DFT results

| Compound | System | Theory | Remark | Electronic reaction energy [eV] | Reaction free energy with each gas at 1 bar (200 °C) [eV] | Reaction free energy with each gas at 1 bar (300 °C) [eV] | Reaction free energy with each gas at 1 bar (400 °C) [eV] |
|---|---|---|---|---|---|---|---|
| the reaction Rh(acac)3(g) + 24 H2O(g) → Rh(s) + 15 CO2(g) + 69/2 H2(g) | acac: acetylacetonate | optB88-vdW//rev-vdW-DF2 | this method missed its lab check, putting depositions too far uphill | 11.95 | -7.54 | -10.28 | -13.11 |